When Os substituting for Ga in GaN (charge +2, spin 1/2, about Cs symmetry, nucleus: Ga with 4 N at 1.92 to 2.03 Å, 3.29 Å from the atom with the most spin, mean of 2 alike) is calculated with DFT-HSE06, the nuclear quadrupole coupling constant (NQCC) of gallium-69 is 26.9 MHz, the EFG asymmetry (Vxx − Vyy)/Vzz is 0.12, the local spin population from Voronoi analysis is 0.008 electrons, the s contribution to the site's PAW-sphere spin magnetisation is 0.002 electrons, the PAW-sphere p spin population of the atom is 0.006 electrons and the d-projected spin magnetization within the atom's PAW sphere is 0.001 electrons.

When a defect pair of an O monovacancy and an O monovacancy in beta-Ga2O3 (charge +1, spin 1/2, on the O site with 3 Ga at a mean 1.91 Å and the O site with 3 Ga at a mean 1.87 Å, about C1 symmetry, nucleus: Ga with 5 O at 1.91 to 2.04 Å, 3.34 Å from the atom with the most spin) is calculated with PBEsol on HSE06 geometries (remark: this charge is never the stable one), the nuclear quadrupole coupling constant (NQCC) of gallium-69 is 28.8 MHz and the local spin population from Voronoi analysis is 0.095 electrons.